First-principles data

crystal; system; functional; remark; activation barrier for ferroelectric switching [meV per formula unit]
wurtzite-type GaN with scandium substituted on 33.3% of the cation sites; (0001) film at -2% biaxial strain, one quasi-random Ga32Sc16N48 cell, lowest unconstrained path found for polarization reversal in 48 formula units; LDA; not checked against measurements; 92.4